Compound	Space group	System	Functional	Remark	Result	experiment
ZnHgS2	R3m	-	GGA-PBE	-	elastic modulus C33 108.8 GPa; elastic modulus C44 19.79 GPa; Voigt-Reuss-Hill Poisson ratio ν_VRH 0.335; polycrystalline longitudinal sound velocity 3.851 km/s; transverse acoustic velocity vT in polycrystalline form 1.917 km/s; Debye temperature ΘD from the average sound velocity 223.4 K	-
ZrTiO4	P21/c	-	GGA-PBEsol	-	mh* (harmonic average over directions) 2.711 m_0	-
niccolite (NiAs)	-	under biaxial strain of -2% in the (0001) plane	GGA-PBE	without LO-TO splitting	ω_max(Γ) 265 cm⁻¹	-
Pb2SeTe	-	sheet	MS2	-	ionization potential (IP) 4.42 eV	-
Sr4Mn2O7	Cmce	-	PBE+U	-	maximum site-projected spin moment 3.790 Bohr magnetons	-
Co3Nb3GeSi2	P-6	-	GGA-PBEsol	-	density ρ 8.066 g/cm³; mean NN distance 2.435 Å; a-axis lattice constant 6.165 Å; unit-cell parameter c 3.655 Å; average of the 15 shortest interatomic distances from the Nb site 2.862 Å	-
GeSnSSe3	-	free-standing 2D crystal, lattice parameters set to TiSnSSe3 values	GGA-PBEsol	-	mean NN distance 2.543 Å; separation of the outermost nuclei along the surface normal 3.172 Å; average of the 6 shortest interatomic distances from the Ge site 2.533 Å	-
LiBr	Fm-3m	lattice parameters set to LiCl values	GLLB-SC	-	mh* (harmonic average over directions) 0.799 m_0	-
Cs2LiCrF6	P-3m1	-	r²SCAN	-	calculated E_CBM − E_VBM over the mesh k-points only (may exceed the true Eg, taken as 0 if below 0.1 eV) 3.51 eV	-
SnTbAs	P-6m2	-	GGA-PBEsol	-	density of states within about 0.2 eV of the Fermi energy 3.005 states/eV per atom; Fermi velocity averaged over the Fermi surface 1.136 10⁵ m/s; near-EF spin polarization -86.81 %; maximum site-projected spin moment 5.613 Bohr magnetons	-
rock-salt AgCl	Fm-3m	-	HSE	-	calculated energy gap 2.25 eV	band gap = 3.25 eV
HfO2	P4_2/nmc	under biaxial strain of +1% in the (001) plane	GGA-PBE	-	strain energy Es 3.688 meV per atom; mean in-plane normal stress in the tension-positive convention 5.531 GPa	-
L10 FePd	P4/mmm	at 2.5 GPa	r²SCAN	-	volume per atom 13.5 Å³/atom	-
IrSr3LiO6	R-3c	+1% (0001) biaxial strain, out-of-plane dimension fixed	GGA-PBE	-	density of states within about 0.4 eV of the Fermi energy 0.368 states/eV per atom; near-EF spin polarization -59.79 %; maximum site-projected spin moment 1.099 Bohr magnetons	-
ZrO2	P4_2/nmc	uniaxial [001] strain of +1%	HSE06@PBE	-	calculated minimum direct energy gap 6.213 eV	ZrO2 (tetragonal, P42/nmc): smallest direct gap = 5.87 eV (film, nanostructure, 5 nm layers in Al2O3 nanolaminate, Al2O3 absorption subtracted, optical transmission and reflection)
SnCdO3	R32	-	GGA-PBEsol	doubtful	mh* (harmonic average over directions) 1.594 m_0	-
HgMg2SeTe2	I-4m2	under biaxial strain of +1.2% in the (001) plane	GGA-PBEsol	-	softest optical mode frequency at q = 0 (negative if unstable) 29.98 cm⁻¹	-
MnHgSSe	P3m1	at 2 GPa	GGA-PBE	-	net magnetization 1.24 μ_B/atom	-
VTa2MoO8	Cm	under biaxial strain of -1% in the (001) plane	GGA-PBE	-	a-axis lattice constant 12.14 Å; cell parameter along the b axis 3.971 Å; unit-cell parameter c 6.783 Å; density ρ 6.736 g/cm³; mean NN distance 1.924 Å; smallest first-neighbour distance of molybdenum 1.772 Å	-
Co2Cu	I4/mmm	-	EAM (force field)	-	elastic modulus C11 161.5 GPa; elastic modulus C12 71.25 GPa; elastic modulus C13 123.7 GPa; elastic modulus C33 192.3 GPa; elastic modulus C44 -38.22 GPa	-
MgZn2Te3	P63mc	-	GGA-PBEsol	-	calculated energy gap 1.33 eV	-
In3PAsSb	P3m1	-	SevenNet-l3i5 (machine-learned potential)	-	elastic modulus C44 17.67 GPa	-
Al4PAs3	R3m	lattice parameters set to Ga4PAs3 values	GGA-PBEsol	-	mean NN distance 2.413 Å; average of the 4 shortest interatomic distances from the Al site 2.427 Å	-
B1 CsH	-	-	PET-OMat-S (machine-learned potential)	-	formation energy per atom -0.18 eV atom⁻¹	formation enthalpy = -0.281 eV/atom (rock-salt, 298 K)